With transition-state theory on optB88-vdW//r2SCAN+rVV10, we obtain for bis(acetylacetonato)dicarbonylruthenium adsorbed on a full inhibitor layer of bis(dimethylamino)dimethylsilane (bound by SiMe2(NMe2)2 → SiC4H12N* + C2H6N*; 1.1 per nm²), less one molecule per cell, on TiN(100) (clean surface) (surface cell area 1.78 nm², p = 10 Pa) (remark: not checked against measurements; with estimated vibrations) a log10 of the equilibrium fractional coverage by the intact molecule, ignoring reactions (250 °C) of 0.0. Calculations on tricarbonyl(trimethylenemethane)ruthenium adsorbed on a full inhibitor layer of butanethiol (bound by BuSH → C4H9S* + H*; 0.7 per nm²) on dehydrated surface of amorphous SiO2 bearing strained, exposed Si centers and 1.4 free OH groups per square nanometer (surface cell area 1.45 nm², p = 10 Pa) with transition-state theory on rev-vdW-DF2//r2SCAN+rVV10 (remark: not checked against measurements; one patch of a glass that a learned potential made; the slab has a lower form; with estimated vibrations) yield a log10 of the equilibrium fractional coverage by the intact molecule, ignoring reactions (250 °C) of -9.0. With transition-state theory on r2SCAN+rVV10, we obtain for (cyclopentadienyl)tris(dimethylamido)hafnium adsorbed on a full inhibitor layer of butyltrihydroxysilane (bound by Si(nBu)(OH)3 → SiC4H11O3* + ½ H2; 5.4 per nm²) on clean Cu(111) surface (surface cell area 1.48 nm², p = 10 Pa) (remark: not checked against measurements; the reference layer relaxed to a lower form; with estimated vibrations) a log10 of the equilibrium fractional coverage by the intact molecule, ignoring reactions (250 °C) of -10.5. Calculations on tetrakis(dimethylamido)hafnium adsorbed on a full inhibitor layer of benzotriazole (bound by benzotriazole + OH* → C6H4N3* + H2O; 4.2 per nm²) on amorphous HfO2 surface with an OH density of 6.7 nm⁻² (surface cell area 1.19 nm², p = 10 Pa) with transition-state theory on r2SCAN+rVV10 (remark: not checked against measurements; one patch of a glass that a learned potential made; with estimated vibrations) yield a log10 of the equilibrium fractional coverage by the intact molecule, ignoring reactions (250 °C) of -7.9. With transition-state theory on r2SCAN+rVV10, we obtain for tetrakis(dimethylamido)zirconium adsorbed on a full inhibitor layer of aniline (bound by aniline → C6H6N* + ½ H2; 2.7 per nm²) on clean W(110) surface (surface cell area 1.48 nm², p = 10 Pa) (remark: not checked against measurements; with estimated vibrations) a log10 of the equilibrium fractional coverage by the intact molecule, ignoring reactions (250 °C) of -6.2. With transition-state theory on rev-vdW-DF2//r2SCAN+rVV10, we obtain for bis(cyclopentadienyl)dimethylhafnium adsorbed on a full inhibitor layer of butanethiol (bound by BuSH → C4H9S* + ½ H2; 5.7 per nm²) on clean Ru(0001) surface (surface cell area 1.57 nm², p = 10 Pa) (remark: not checked against measurements; with estimated vibrations) a log10 of the equilibrium fractional coverage by the intact molecule, ignoring reactions (250 °C) of -10.1.